amorphous In-Ga oxide (In:Ga = 3:1), In atom (with a share of the trapped electrons; neighbours O at 2.13, 2.21, 2.29 and 2.49 Å; nearest metal In at 2.88 Å; 2.21 Å from the defect) at an O vacancy (charge 0; the missing O was bonded to 3 In and 1 Ga; nearest metals In at 1.9 Å, In at 2.2 Å, In at 2.5 Å, Ga at 3.1 Å and Ga at 3.5 Å)
functional: r²SCAN ΔSCF
remark: not checked against measurements; a learned potential made the glass; it may ionize in a larger cell; includes a lasting rearrangement of the glass
core-level In 3d binding-energy shift (relative to its element's mean in the defect-free film): -0.44 eV

polar Pca2₁ Hf₀.₅Zr₀.₅O₂ containing Ga on 6.25% of cation sites together with compensating O-site vacancies on 1.56% of O sites, uniform switching with polar-spacer interchange, (001) film, ε_biax = 0%, one quasirandom Hf₁₅Zr₁₅Ga₂O₆₃ cell
functional: PBEsol
remark: not checked against measurements
energy of the reversed state relative to the start, with the dopants left in place: 20.6 meV per formula unit
spontaneous polarization (half the charge switched along c): 46.2 μC/cm²

reaction RuH2(PF3)4(g) + 18 AlH3(N(CH3)3)(g) → RuAl6(s) + 12 AlH2F(g) + 18 N(CH3)3(g) + 10 H2(g) + 4 PH3(g)
functional: RPBE//rev-vdW-DF2
remark: this method missed its lab check, putting depositions too far uphill
electronic reaction energy: -5.21 eV
reaction free energy with each gas at 1 bar (200 °C): -24.00 eV
reaction free energy with each gas at 1 bar (300 °C): -27.56 eV
reaction free energy with each gas at 1 bar (400 °C): -31.12 eV

the gas-phase dissociative ionization e⁻ + Pt(OAc)2 → Pt(OAc) + OAc⁺ (rearranged) + 2 e⁻
functional: ωB97M-V//ωB97X-D3(BJ)
remark: not checked against measurements
thermochemical threshold energy at 0 K: 12.36 eV

Si, lattice vacancy (VSi), overall spin moment 0 μB when the defect charge is +2, 1 μB when it is +1
functional: HSE06
remark: may be wrong, to judge by measurements; from an extrapolated curve; such barriers missed their lab check, and real ones can be far lower
classical capture barrier from the configuration-coordinate curves (electron capture at charge +2): 2.15 eV

a shorted capacitor of wurtzite Al0.67Sc0.33N (0001) between Al(111) electrodes, 8 cation planes thick, ordered alloy with zigzag chains of the rarer cation, fcc Al strained to fit the film, abrupt single-domain model, with 1 N removed and 1 O added for each outermost cation at its top interface
functional: TASK on r²SCAN+rVV10 geometries
remark: not checked against measurements; an electrode reconstructed; carriers spilled into the film in r2SCAN+rVV10, so barriers and fields reflect a pinned band edge, not the interface; such voltages were far off in lab checks, mostly with the wrong sign
built-in voltage (top electron barrier minus bottom, at zero displacement field): -1.02 V

amorphous ternary oxide containing indium and zinc in a mole ratio of 5 to 1, O atom (bonded to 2 In and 1 Zn; to 3 In and 1 Zn without the defect; 3.38 Å from the defect) at an O vacancy (charge 0; the missing O was bonded to 4 In; nearest metals In at 2.0 Å, In at 2.1 Å, In at 2.3 Å, In at 2.4 Å and In at 3.5 Å)
functional: LAK on r²SCAN geometries
remark: such values missed their lab check; a learned potential made the glass; it may ionize in a larger cell
quadrupole coupling C_Q of ¹⁷O: 3.66 MHz

orthorhombic ScRhSi₂ (Pnma), r2SCAN-optimized geometry with lattice parameters b < a < c
functional: LAK + Boltzmann transport with a constant mean free path
remark: the same calculation in r2SCAN missed its lab check; may not be converged; so anisotropic that a polycrystal's value can lie far from the mean
ordinary weak-field Hall coefficient at 295 K (negative if electron-like) (field along a): -8.59 ×10⁻¹⁰ m³/C
ordinary weak-field Hall coefficient at 295 K (negative if electron-like) (field along b): 0.208 ×10⁻¹⁰ m³/C
ordinary weak-field Hall coefficient at 295 K (negative if electron-like) (field along c): 12.4 ×10⁻¹⁰ m³/C
ordinary weak-field Hall coefficient at 295 K (negative if electron-like) (averaged over directions): 1.33 ×10⁻¹⁰ m³/C

Cu self-diffusion along the Σ13 (510)[001] symmetric tilt grain boundary in fcc Cu
functional: r2SCAN
remark: this method missed its lab check; may depend on the cell's width
migration barrier of the Cu self-interstitial (along [1-50]): 1.70 eV

amorphous ternary oxide containing indium and zinc in a mole ratio of 1 to 1, O atom (neighbours Zn at 2.03 Å (which has 4 O), Zn at 2.07 Å (4 O), In at 2.10 Å (5 O), In at 2.18 Å (6 O); 2.52 Å from the defect) at an O vacancy holding one H (charge -1; as H on metal; the missing O was bonded to 2 In and 1 Zn; nearest metals In at 1.9 Å, Zn at 2.1 Å, In at 2.2 Å, In at 3.2 Å and Zn at 3.6 Å)
functional: LAK on r²SCAN geometries
remark: such values missed their lab check; a learned potential made the glass; the structure isn't a minimum in HSE06; it may ionize in a larger cell; metals trap two of the electrons, and in HSE06 such forms are almost never as stable as charge +1
quadrupole coupling C_Q of ¹⁷O: 3.16 MHz
field-gradient asymmetry η: 0.06

electron-impact fragmentation of ZrH₂F₂ gas into the cation ZrHF₂⁺ and the atomic anion H⁻
functional: B2GP-PLYP-D3(BJ)//ωB97X-D3(BJ)
remark: not checked against measurements
thermochemical threshold energy at 0 K: 10.29 eV

amorphous InGaZnO4, O atom (bonded to 2 In, 1 Ga and 1 Zn; 3.44 Å from the defect) at an O vacancy (charge 0; the missing O was bonded to 2 In and 1 Ga; nearest metals Ga at 1.7 Å, In at 1.9 Å, In at 2.7 Å, In at 3.5 Å and In at 3.6 Å)
functional: HSE06 on r²SCAN geometries
remark: such values missed their lab check; a learned potential made the glass
quadrupole coupling C_Q of ¹⁷O: 2.39 MHz